| Crystal | Symmetry | Functional | Energy of formation [eV/atom] | observed |
|---|---|---|---|---|
| Ce4H(NH2)3N4 | Cm | r2SCAN+rVV10 | -1.0 | - |
| PbSnF6 | R-3 | r²SCAN | -2.7 | - |
| ScCu2GeSi | P4/nmm | r²SCAN | -0.5 | - |
| Ta2NbCl7 | I4/m | r2SCAN+rVV10 | -1.5 | - |
| Mg3Pt4Hg | P4/mmm | r²SCAN | -0.7 | - |
| BaNH | Pnma | r²SCAN | -0.7 | BaNH (Fm-3m): formation enthalpy = -53.8 kcal/mol (298 K) |
| Cd2P2O7 | C2/m | PBE0 | -2.0 | - |
| BaZn | Pm-3m | PBE | -0.2 | - |